Calculated properties

Crystal & Case & Functional & Remark & Result \\
\hline
Ge(110), with one F on each top Ge atom & etch step (*Ge)GeF3 + H(g) → *Ge• + GeHF3(g) (H• breaking the last Ge-Ge back bond; once the site has reacted with 2 F2), 1.36 nm² cell & HSE06-D3(BJ)//r2SCAN+rVV10 & this method missed its lab check on barriers; a barrierless path may exist; its electronic state is in doubt; other bonds change too; semilocal DFT tends to lower or remove radicals' barriers & E_a,rev (from the adsorbed products) 2.97 eV \\
Ge(001)-(2×1):H & reaction GeH4(g) + H* → GeH3* + H2(g) (exchange with a surface group; the molecule's Ge atom gives one of its own H atoms to the leaving group, and takes the surface's) at a surface Sn atom next to Ge, periodic surface cell, 2.56 nm² & r2SCAN+rVV10 & not checked against measurements; the path's product lies well above the lowest & activation energy of the reverse reaction starting from the adsorbed products 1.37 eV \\
hydroxylated wurtzite ZnO(10-10) with 3.0 terminal OH, 3.0 bridging OH and 3.0 H2O per nm² & reaction O-H* + SiH(NMe2)3 → O-SiH(NMe2)2* + HNMe2 (first ligand exchange), periodic surface cell, 1.34 nm² & RPBE//r2SCAN+rVV10 & r2SCAN+rVV10 missed its lab check on barriers; a higher saddle may lie on the way; a lower path may exist; the by-product is still bonded & activation energy of the reverse reaction starting from the adsorbed products 0.35 eV \\
bare β-Ga2O3(010) & reaction H2 → H* + H* (dissociative adsorption), 1.37 nm² cell & ωB97M-V//r2SCAN+rVV10 & r2SCAN+rVV10 missed its lab check on barriers; a product with both H on O may be much lower & E_a,rev 1.00 eV \\
NiO(100) at zero adsorbate coverage & etch step SF4(g) → F (on 1 Ni) + SF3 (on 2 Ni and 1 O), with the surface's Ni-O parted (SF4 breaking its S-F bond), 1.38 nm^2 surface supercell & ωB97M-V//r2SCAN+rVV10 & not checked against measurements; no Hubbard U; the path starts from an adduct; the saddle covers only a later part of the step; the saddle covers only part of the step & reverse reaction barrier 0.20 eV \\
Cl-terminated m-HfO2(-111) (9.2 Cl nm⁻²) & ligand transfer Cl* + Hacac → acac* + HCl, which hands acac to a top Hf atom (originally bonded to 4 O and 3 Cl), 1.31 nm^2 surface supercell & rev-vdW-DF2//r2SCAN+rVV10 & r2SCAN+rVV10 missed its lab check on barriers; a far lower form of the product probably exists; a higher saddle may lie on the way; a lower path may exist; includes the strain of a crowded layer & E_a,rev (from the adsorbed products) 0.81 eV \\
β-Si3N4(0001) slab covered with 6.0 Cl/nm² and 6.0 NH/nm² & etch step (*N)2SiCl2 + HCl(g) → (*N)SiCl3 + *NH (HCl breaking the Si-N back bond; once the site has reacted with 1 HCl; the site also has a dative bond to *NH2), supercell cross-section 1.50 nm² & HSE06-D3(BJ)//r2SCAN+rVV10 & r2SCAN+rVV10 missed its lab check on barriers; a barrierless path may exist; a higher saddle may lie on the way; includes the relief of any strain from the step before; other bonds change too; the saddle covers only a later part of the step; the saddle covers only part of the step & E_a,rev 3.23 eV \\
regular Si-O bond near the interface of HfO2/nitrided SiO2 on Si(001) & 1.4 Å into the amorphous SiO2 from interface 2, the first interface of SiO2 with HfO2, total charge 0, reaction: Si-O + H2 → Si-H + H-O & r²SCAN & one path at one site in one model; an end point may not be fully relaxed; not checked against measurements & E_a,rev 0.52 eV \\
hydroxyl-terminated α-Al2O3(0001), 15.3 bridging OH per nm² & reaction O-H* + MnCp2 → O-Mn(C5H5)* + CpH (first ligand exchange), periodic surface cell, 1.37 nm² & HSE06-D3(BJ)//r2SCAN+rVV10 & r2SCAN+rVV10 missed its lab check on barriers; a higher saddle may lie on the way; a spin crossing wasn't calculated; the saddle covers only a later part of the step; the saddle covers only part of the step & activation energy of the reverse reaction starting from the adsorbed products 0.17 eV \\
an As dangling bond (backed by one As, one Ga and one In) near the interface of Al2O3 on As-terminated In0.5Ga0.5As(001) & 1.4 Å into the In0.5Ga0.5As from interface 2, the lower As-terminated (001) face of In0.5Ga0.5As against Al2O3, total charge 0, reaction: As-H + H′2 → As-H′ + HH′ & r²SCAN & one path at one site in one model; an end point may not be fully relaxed; more than one step, with one saddle converged; not checked against measurements & E_a,rev 0.78 eV \\
hydroxylated α-cristobalite SiO2(101) surface with a single-silanol density of 4.9 OH/nm² & etch step (*NH)2(*O)SiF + HF(g) + NH3(g) → (*NH)(*O)SiF2···*NH2 + NH3(g) (HF adding across the Si-N back bond, with NH3 as the proton's relay; NH in place of two of the site's O neighbours), 1.63 nm^2 surface supercell & r2SCAN+rVV10 & this method missed its lab check on barriers; a higher saddle may lie on the way; the saddle covers only a later part of the step; the saddle covers only part of the step & E_a,rev (from the adsorbed products) 0.18 eV \\
hydrogen-terminated diamond(111), one H atom per top C & etch step (*C)2CH2 + H(g) → (*C)CH3 + *C• (H• breaking the C-C back bond; once the site has reacted with 1 H2), 0.88 nm^2 surface supercell & ωB97M-V//r2SCAN+rVV10 with a CCSD(T) cluster correction & this method missed its lab check on barriers; its electronic state is in doubt; semilocal DFT tends to lower or remove radicals' barriers & reverse reaction barrier 2.33 eV \\
bare GaN(10-10) & reaction TiCl4 → TiCl3* + Cl* (dissociative adsorption), 0.99 nm² cell & r2SCAN+rVV10 & this method missed its lab check on barriers; a higher saddle may lie on the way; other bonds change too; the saddle covers only a later part of the step; the saddle covers only part of the step & E_a,rev 0.28 eV \\
V_O near the interface of orthorhombic HfO2 with its (100) face on amorphous SiO2 & 1.9 Å into the amorphous SiO2 from interface 1, total charge 0, reaction: Si-Si + H2 → Si-H + H-Si & HSE06 & one path at one site in one model; may include a change elsewhere in the stack; the products have a lower arrangement; not checked against measurements & E_a,rev 2.05 eV; energy of the final state relative to the initial state 0.37 eV \\
otherwise H-passivated Si(001)-2×1 surface & reaction GeH3* + H* → GeH2* + H2(g) (elimination from an adsorbed fragment; the group's H leaves with the other site's H) at the two atoms of one dimer (Ge-GeH3 and Ge-H), periodic surface cell, 2.36 nm² & rev-vdW-DF2//r2SCAN+rVV10 & not checked against measurements; the path's product lies well above the lowest & activation energy of the reverse reaction starting from the adsorbed products 0.04 eV \\
regular O atom near the interface of Si4O5N2 on Si(001) & 0.6 Å into the Si from interface 2, total charge +1, reaction: H in a bond of the channel → H on the interface's O & HISS & one path at one site in one model; an end point may not be fully relaxed; more than one step, with one saddle converged; the path dips below its end; not checked against measurements & E_a,rev 1.68 eV \\
Si(100)-(2×1) passivated with one Br per dimer atom (two per dimer) & etch step (*Si)2SiBr2 + Br2(g) → (*Si)SiBr3 + *SiBr (Br2 breaking the Si-Si back bond; once the site has reacted with 1 Br2), 1.18 nm^2 surface supercell & HSE06-D3(BJ)//r2SCAN+rVV10 & r2SCAN+rVV10 missed its lab check on barriers; a higher saddle may lie on the way; a ligand bridges two atoms, which the equation doesn't show; a lower path may exist; includes the strain of a crowded layer; one ligand starts as a bridge to another atom; other bonds change too; the saddle covers only a later part of the step; the saddle covers only part of the step & reverse reaction barrier 2.38 eV \\
bare TiO2 anatase (001) & etch step *TiCl3 + HCl(g) → *TiCl3-Cl + H (on 1 Cl) (HCl splitting its H-Cl bond; once the site has reacted with 3 HCl), 1.28 nm^2 surface supercell & HSE06-D3(BJ)//r2SCAN+rVV10 & not checked against measurements; a barrierless path may exist; a higher saddle may lie on the way; other bonds change too; the product isn't quite the equation's; the saddle covers only a later part of the step; the saddle covers only part of the step; the surface is metastable, as it has a lower form & reverse reaction barrier 0.33 eV \\
undercoordinated C atom with three Si neighbours near the interface of 4H-SiC/SiO2 on the polar faces of the 4H-SiC & 0.8 Å into the 4H-SiC from interface 2, the C face, (000-1), of 4H-SiC against SiO2, total charge 0, reaction: C• + H2S → C-SH + H & r²SCAN & one path at one site in one model; the bonds that change differ from those named; the end is hardly a minimum; not checked against measurements & E_a,rev 0.00 eV; energy of the final state relative to the initial state 2.32 eV \\
an O vacancy near the interface of Al2SiO5 on GaN(0001) & 0.8 Å into the amorphous Al2SiO5 from interface 1, the Ga face, (0001), of GaN against Al2SiO5, total charge +2, reaction: H in the O vacancy + H on a nearby anion → the vacancy + H2 & r²SCAN & one path at one site in one model; not checked against measurements & E_a,rev 0.36 eV \\
an As dangling bond (backed by two Ga) near the interface of Al2O3 on As-terminated GaAs(001) & 0.7 Å into the GaAs from interface 1, the upper As-terminated (001) face of GaAs against Al2O3, total charge 0, reaction: among the atoms of As-H + HF, a step that breaks As-H and F-H and forms As-As and H-H & r²SCAN & one path at one site in one model; a more direct path may be much lower; a doubtful saddle; no saddle lies above both ends; not checked against measurements & E_a,rev 1.38 eV \\
O vacancy close to the Ge(001)/GeO2 interface & 5.1 Å into the amorphous GeO2 from interface 2, total charge 0, reaction: Ge-Ge + a free H atom → Ge• + H-Ge, or a bridge of H & HISS & one path at one site in one model; not checked against measurements & E_a,rev 2.40 eV \\
SiO2 on Si(001) & Si dangling bond (backed by three Si, a centre of the Pb family) near the interface, 0.9 Å into the Si from interface 1, total charge 0, reaction: Si• + H2 → Si-H + H & HISS & one path at one site in one model; the released atom ends up bonded, not free; the products have a lower arrangement; the same calculation in HSE06 missed its lab check & E_a,rev 0.61 eV; energy of the final state relative to the initial state 0.05 eV \\